Calculated properties

SiIOC(CH3)(CHC(CH3)(O))(a) → acac(a) + SiI(a) on NiSi (111) with Ni/Si termination, acac: acetylacetonate by rev-vdW-DF2 (remark: this method missed its lab check; the barrier may be too low, as DFT didn't follow the whole path) → activation barrier relative to the adsorbed reactant 0.53 eV
gaseous PdMe, name: methylpalladium by binary-encounter-Bethe (BEB) theory on Hartree-Fock orbitals with an ωB97M-V threshold (remark: not checked against measurements; Hartree-Fock's electronic state may differ from DFT's) → electron-impact total ionization cross section (TICS) at 8 eV 0.00849 Å², electron-impact total ionization cross section (TICS) at 10 eV 0.261 Å², electron-impact total ionization cross section (TICS) at 12 eV 0.712 Å², electron-impact total ionization cross section (TICS) at 15 eV 1.90 Å², electron-impact total ionization cross section (TICS) at 20 eV 3.98 Å², electron-impact total ionization cross section (TICS) at 30 eV 6.61 Å²